{"compound": "Nb2AuN", "space_group": "Cmcm", "method": "DFT (r2SCAN)", "shear modulus μ [GPa]": 72.2, "Young modulus [GPa]": 195, "Poisson ratio": 0.35, "calculated density [g/cc]": 11.5, "bulk modulus (K) [GPa]": 214, "universal anisotropic index": 0.76}
{"compound": "Sb2OSeS", "space_group": "C2/m", "method": "r²SCAN+rVV10", "hole effective mass at 5° from the a axis [m0]": 0.61, "hole effective mass along [010] [m0]": 1.6, "hole eff. mass (5° from ab-plane normal) [m0]": 2.1}